First-principles data

Task: estimate the mBEEF result for the Zr_La defect in monoclinic LaY2AlC (P2/m) (1 of 6 replaced) (remark: doubtful: it includes the strain energy of another functional's geometry).
Answer: substitution energy -0.52 eV